- cluster of 5 Ni atoms on a single layer of 1T-PtSe2, best structure from the search, no reaction with the substrate: rev-vdW-DF2 (remark: the same calculation in r2SCAN+rVV10 missed its lab check; rests on an intact structure that is metastable against reacting with the surface; the flat form isn't level) binding energy per atom against isolated adatoms (positive if bound) 0.33 eV, energy to detach one atom as an isolated adatom 0.69 eV, energy per atom relative to the bulk metal 1.60 eV, energy to split into adsorbed clusters of 3 and 2 atoms 0.87 eV
- otherwise H-saturated Si(110) surface, band of the bend of SiH bonded to three Si (4 modes per cell) beside the reacting site before the step Ge2H6(g) → GeH3* + GeH3* (at two bonded surface atoms (bare Ge and bare Ge)), cell area 1.3 nm²: r2SCAN+rVV10 harmonic wavenumber (intensity-weighted mean) 625 cm-1, harmonic wavenumber with D in place of H 468 cm-1